DFT results

NpLuO₃ in Pnma; r²SCAN+U; principal EFG component V_zz at the Lu site 5.54 ×10²¹ V/m²; η_Q(Lu) 0.13; magnitude of the Lu quadrupole coupling constant 467 MHz; highest pure quadrupole resonance frequency of lutetium 100 MHz
14H-SiC in P3m1; r²SCAN; ab-plane effective electron mass 0.34 m₀ [measured: SiC (6H, P63mc): electron mass = 0.43 m_e (in the basal plane)]